Computed values

PaPuV2O8 (space group P1) by HSE06 -> computed min. direct gap 1.24 eV
Na3Nd2SmTe6 (space group C2/m) by HSE06 (remark: 4f levels left out) -> computed min. direct gap 2.28 eV, computed E_gap with SO coupling 1.42 eV, computed minimum direct band gap with spin-orbit coupling 2.15 eV
monoclinic ordered FeAs0.5P1.5 (space group Pm) by GW (G₀W₀@r²SCAN) -> computed min. direct gap 0.85 eV, quasiparticle renormalization factor Z at the VBM 0.66, QP weight at the CBM 0.70, computed E_gap with SO coupling 0.62 eV, computed minimum direct band gap with spin-orbit coupling 0.84 eV
hexagonal K3Ir2H9 (space group P63/mmc) by r2SCAN -> computed min. direct gap 2.57 eV, computed E_gap with SO coupling 2.45 eV
trigonal CrW2O6 (space group P3) by r²SCAN+U -> computed min. direct gap 0.71 eV, computed E_gap with SO coupling 0.61 eV
monoclinic Co3(C4O4)2(OH)2 (space group C2/m) by r2SCAN -> computed min. direct gap 1.17 eV
NaPuSn2Te4 (space group P2/m) by HSE06 -> computed min. direct gap 1.13 eV
trigonal PtP2O6F2 (space group P-3) by HSE06 -> computed min. direct gap 4.47 eV, computed E_gap with SO coupling 4.41 eV, computed minimum direct band gap with spin-orbit coupling 4.45 eV
K2GaNpCl6 (space group R3) by r²SCAN+rVV10 -> computed min. direct gap 1.87 eV, computed E_gap with SO coupling 1.82 eV
LiAlBr4 (space group P-42c) by HSE06 -> computed min. direct gap 5.85 eV, computed E_gap with SO coupling 5.58 eV
orthorhombic C7H10S2 (space group Fdd2) by HSE06 -> computed min. direct gap 4.85 eV, computed E_gap with SO coupling 4.74 eV
HgInAlTe2Se2 (space group P1) by HSE06 -> computed min. direct gap 1.66 eV, computed E_gap with SO coupling 1.52 eV, computed minimum direct band gap with spin-orbit coupling 1.52 eV